Compound  System  Theory  Remark  Result
vanadium–indium neutral-atom pair in isolation  energies in the center-of-mass system, collision at zero impact parameter, lowest state found  scalar-relativistic CCSD(T)  not checked against measurements  distance of closest approach at 3000 eV 0.4226 angstrom
an isolated pair of neutral La and Bi atoms  lowest electronic state found, head-on collision, by centre-of-mass energy  scalar-relativistic LDA  not checked against measurements; lacks spin-orbit coupling, which matters here  distance of closest approach at 1 eV 2.169 angstrom; distance of closest approach at 3 eV 2.088 angstrom; distance of closest approach at 10 eV 1.911 angstrom; distance of closest approach at 30 eV 1.665 angstrom; distance of closest approach at 100 eV 1.342 angstrom
krypton–iodine neutral-atom pair in isolation  energies in the center-of-mass system, collision at zero impact parameter, lowest state found  scalar-relativistic PBE0  not checked against measurements  distance of closest approach at 1000 eV 0.693 angstrom; distance of closest approach at 3000 eV 0.4853 angstrom
aluminum–yttrium neutral-atom pair in isolation  energies in the center-of-mass system, collision at zero impact parameter, lowest state found  scalar-relativistic Hartree-Fock  not checked against measurements  distance of closest approach at 1 eV 2.217 angstrom; distance of closest approach at 3 eV 2.010 angstrom; distance of closest approach at 10 eV 1.670 angstrom; distance of closest approach at 30 eV 1.350 angstrom; distance of closest approach at 100 eV 1.026 angstrom; distance of closest approach at 300 eV 0.738 angstrom